{"formula": "L11 NiCu", "sg": "R-3m", "xc": "r²SCAN", "average volume per atom [Å³/atom]": 10.8}